SevenNet-l3i5 (machine-learned potential) predicts that FeHgBa₂S₄ in P4/mmm has a ΔHf of -1.09 eV per atom.
DFT (LDA) predicts that Ge2SbAlS5 in P3m1 has a ΔHf of -0.56 eV per atom.
DFT-PBE predicts that Sn₄Co₄Ba₃ in I-43m has a ΔHf of -0.22 eV per atom.
PBE+U gives ZnV₃O₆ in Cmmm a ΔHf of -2.14 eV per atom.
DFT-PBEsol predicts that SnGe4C in C2 has a ΔHf of 0.45 eV per atom.
DFT-PBEsol gives B1 ScN a ΔHf of -2.11 eV per atom. As measured, it has a formation enthalpy of -313.8 kJ/mol (cubic, 298 K).
DFT-PBE gives InCuO₂ in P4mm a ΔHf of -0.68 eV per atom.
AM05 gives NbO₂ in Fm-3m (remark: doubtful: it includes the strain energy of another functional's geometry) a ΔHf of -2.29 eV per atom. In experiments on NbO2 (I41/a), the formation enthalpy is -796.2 kJ/mol (298 K).
rVV10 predicts that CdPtSb₃ in I4mm has a ΔHf of 0.08 eV per atom.
DFT-PBEsol gives Nd₂S₃ in P-3m1 a ΔHf of -1.97 eV per atom. As measured, Nd2S3 (phase not stated) has a formation enthalpy of -281.8 kcal/mol (298 K).
PBE+U gives Fe₃Y₂Gd₂C₆ in R-3m a ΔHf of 0.49 eV per atom.
DFT-PBEsol predicts that TeO₂ in P2₁2₁2₁ has a ΔHf of -1.11 eV per atom. Measurements on TeO2 (P41212) find a formation enthalpy of -323.42 kJ/mol (298 K).